Simulation summary

| Crystal | Space group | Case | Theory | Remark | Result |
|---|---|---|---|---|---|
| Nb3WMo2 | - | (010) thin film, about 8 Å thick ({100} on the underlying tetragonal axes), with Cu for the outermost Mo | DFT-PBEsol | - | work function 3.8 eV |
| VO2 | I41/amd | - | HLE17 | - | largest spin moment on one atom 1.316 μB |
| CaAu3Zn3 | - | (0001) thin film, about 10 Å thick (on the ordered crystal's own axes), with La for the outermost Ca | DFT-PBEsol | - | work function 3.3 eV |
| CuTiGe(11-20) | P63mc | 4.1 Å film | DFT-PBEsol | - | work function 4.5 eV |
| GeSb2Te4 | R3m | substitutional Mn impurity at the Sb site (site 2 of 2), 1 in 8 | DFT (LDA) | doubtful: the moment doesn't fit the electron count, so bands are partly filled on this k-mesh | net spin moment of the cell 4.797 μB; largest spin moment on one atom 4.051 μB |
| LaC8 | P6/mmm | - | optPBE-vdW | - | calculated band gap 0.0 eV |
| Al2BP2As | I-4m2 | - | DFT-PBEsol | - | lowest optical phonon at the zone centre (negative if imaginary) 91.96 cm⁻¹ |
| MgPbSSe | P2/m | - | DFT-r2SCAN | - | lattice constant a 6.956 Å; lattice constant b 4.018 Å; lattice constant c 7.123 Å |
| Mg8Rh2Au | C2/m | (001) surface, 6.2 Å film | DFT-r2SCAN | - | mean distance to the nearest neighbour 2.650 Å; distance between the film's outermost nuclei 5.082 Å; shortest distance between two atoms 2.548 Å |
| Mg3BN3 | P63/m | (0001) surface, 8.9 Å film | DFT-HSE06 | - | surface energy 0.7 J/m2 |
| La3GeN | P4/mbm | - | DFT-PBEsol | - | elastic constant C33 130.2 GPa; elastic constant C44 32.14 GPa; Poisson's ratio (Hill average) 0.311; longitudinal speed of sound in a polycrystal 4.242 km/s; transverse speed of sound in a polycrystal 2.220 km/s; elastic Debye temperature 255.0 K |
| LuPtAl | Pnma | substitutional Hf impurity at the Lu site, 1 in 8 | vdW-DF | - | density of states within about 0.4 eV of the Fermi level 0.497 states/eV per atom |
| BaTi2Nb2O6 | P4/mmm | - | DFT-PBEsol | - | calculated gap between filled and empty levels 0.000 eV |
| SrCaGe4O10 | P1 | - | DFT-r2SCAN | doubtful | hole mass (harmonic mean over directions) 2.785 m_e; median energy of the optical transitions 10.68 eV; energy of mixing from CaGe2O5 and SrGe2O5 in the P-1 structure 1.344 meV/atom |
| TiMoVO6 | P42nm | - | DFT-PBEsol | - | density of states within about 0.4 eV of the Fermi level 0.434 states/eV per atom |
| Sc2InS | R3m | - | DFT-PBEsol | - | formation energy -1.2 eV/atom |